Calculated properties

Crystal, Space group, Case, Theory, Remark, Result
Ir2RhCu, Pmm2, on the lattice of Ir2RhPt, PBEsol, -, electron-phonon coupling constant λ 0.390; electron mean free path at 300 K 4.919 nm
Li3PTeSe3, Cm, -, PBEsol, -, electron band mass 0.83 m_e
YRuIrGa2, "I-4m2, tetragonal", -, HSE06, -, elastic stiffness constant C33 195.7 GPa; elastic stiffness constant C44 9.87 GPa; Poisson's ratio (Voigt–Reuss–Hill average) 0.385; longitudinal wave speed cL in a polycrystal 4.307 km/s; vt (polycrystal) 1.863 km/s; Debye temperature from elastic wave velocities 239.8 K
ordered CdS0.25Se0.25Te0.5, "R3m, rhombohedral", -, LDA, -, atomic volume 29.6 Å^3/atom
Fe5Ga, "C2/m, monoclinic", -, optB88-vdW, doubtful: it includes the strain energy of another functional's geometry, enthalpy of formation -0.07 eV per atom
Zr2VGa3, "R-3m, rhombohedral", -, r2SCAN, without LO-TO splitting, highest optical phonon frequency at Γ 365 1/cm
YAlO3, "R-3c, rhombohedral", -, PBEsol, -, lowest ω_opt(Γ) (< 0 if imaginary) 12.33 1/cm
ordered Mg0.2Zn0.8S0.2Se0.8, "I-4m2, tetragonal", -1% [001] uniaxial strain, vdW-DF3-opt2, -, computed Eg (direct) 1.466 eV
GaAl2AsP2, "Cm, monoclinic", -, PBEsol+D3(BJ), -, computed Eg 1.40 eV
Na2WO2F4, "C2/m, monoclinic", -, HSE06, doubtful, electron band mass 7.15 m_e
K4SeSO6, "P3m1, trigonal", "(0001) biaxial strain, ε = -3%", r2SCAN, -, strain perpendicular to the (0001) plane 3.363 %
Rb2PbSe2O8, R-3m, -, DD-RSH-CAM, -, computed Eg 7.27 eV
CaRhN, P42/mmc, -, PET-OMAD-S (machine-learned potential), -, enthalpy of formation -0.64 eV per atom
MoSi2-type Ti2Pd, "I4/mmm, tetragonal", -, LDA, -, "near-Fermi-level density of states (DOS, window half-width ≈ 0.2 eV) 0.607 states/eV per atom; mean Fermi speed 4.191 10⁵ m/s"
AlRuGa, "Cmcm, orthorhombic", -, r2SCAN, "doubtful: the average over energy may be far from the value at the Fermi level itself, and can even change the other way", "near-Fermi-level density of states (DOS, window half-width ≈ 0.2 eV) 0.161 states/eV per atom"
SrSnSb2O8, "C2/m, monoclinic", -, PBEsol, -, Hill-averaged shear modulus GH 24.47 GPa; Hill-averaged Young's modulus 61.10 GPa; Poisson's ratio (Voigt–Reuss–Hill average) 0.248; longitudinal wave speed cL in a polycrystal 3.711 km/s; vt (polycrystal) 2.147 km/s; Debye temperature from elastic wave velocities 287.3 K